Simulation summary

At the HSE level, oxygen vacancy in TiN(001)/m-HfO2(010)/TiN(001) stack with 7.5 extra O atoms per nm² (9.2 Å from the electrode's outer plane at interface 2, in the monoclinic HfO2, at a site bonded to 3 Hf, 9.4×10¹³ per cm²) (remark: one site in one model; another charge is nearly as low) shows a charge state at the electrode Fermi level of 1 e, a change in the electrode's Bader electron count caused by the defect of 0.38 and a shortest cross-vacancy Hf-Hf distance of 3.42 Å.